First-principles data

Calculations on P on Ge's site in alpha-GeSe in Pnma with DD-RSH-CAM (remark: this method missed its lab check) yield a transition level above valence band (+1/-1) of 0.87 eV and a transition level below conduction band (+1/-1) of 0.42 eV.
With DD-RSH-CAM, we obtain for interstitial H in α-Al2O3 in R-3c (remark: the host's gap may be too wide; this method missed its lab check) a transition level above valence band (+1/-1) of 6.85 eV and a transition level below conduction band (+1/-1) of 3.13 eV.